{"formula": "GeSi10C5", "sg": "P3m1", "xc": "PBEsol", "formation energy [eV per atom]": 0.60}
{"formula": "ordered Ta₀.₆₂₅Nb₀.₃₇₅", "sg": "Im-3m, #229", "xc": "HSE06", "formation energy [eV per atom]": -0.01}
{"formula": "Ti8Co3Cu5", "sg": "P4mm", "xc": "mBEEF", "remark": "doubtful: it includes the strain energy of another functional's geometry", "formation energy [eV per atom]": -0.17}
{"formula": "Y₃RhZn₂", "sg": "P4/mmm, #123", "xc": "r2SCAN", "formation energy [eV per atom]": -0.57}
{"formula": "BaCaCdP₂", "sg": "Cmc2₁, #36", "xc": "PBEsol+D3", "remark": "doubtful: it includes the strain energy of another functional's geometry", "formation energy [eV per atom]": -1.03}
{"formula": "TaPtGe", "sg": "Pnma, #62", "xc": "SCAN+rVV10", "remark": "doubtful: it includes the strain energy of another functional's geometry", "formation energy [eV per atom]": -0.56}
{"formula": "Zr₃Pt", "sg": "Cmcm, #63", "xc": "PET-OMat-S (machine-learned potential)", "formation energy [eV per atom]": -0.58}
{"formula": "Mn₅Mo₂", "sg": "I4/mmm, #139", "xc": "r²SCAN+rVV10", "remark": "doubtful", "formation energy [eV per atom]": 0.20}
{"formula": "Ge₂H₂Cl₄", "sg": "P2₁/c, #14", "xc": "r²SCAN+rVV10", "formation energy [eV per atom]": -0.70}
{"formula": "MnAg₃", "sg": "P4/mmm, #123", "xc": "PBEsol", "formation energy [eV per atom]": 0.21}
{"formula": "GeSi₆C", "sg": "R3m, #160", "xc": "PBEsol", "formation energy [eV per atom]": 0.24}
{"formula": "Y₅ScPt₃Pd₃", "sg": "Imm2, #44", "xc": "r2SCAN", "formation energy [eV per atom]": -1.11}
{"formula": "In₂Al₄P₅Sb", "sg": "P3m1, #156", "xc": "r2SCAN", "formation energy [eV per atom]": -0.50}
{"formula": "PbMg₄S₃Se₂", "sg": "I4mm, #107", "xc": "PET-OMAD-S (machine-learned potential)", "formation energy [eV per atom]": -1.16}
{"formula": "AgGeSeF", "sg": "P4/nmm", "xc": "TM", "remark": "doubtful: the cell isn't fully relaxed", "formation energy [eV per atom]": -0.75}
{"formula": "C₁₄H₁₈Ag₂Cl₄N₂", "sg": "C2/m, #12", "xc": "SCAN+rVV10", "remark": "doubtful: it includes the strain energy of another functional's geometry", "formation energy [eV per atom]": -0.19}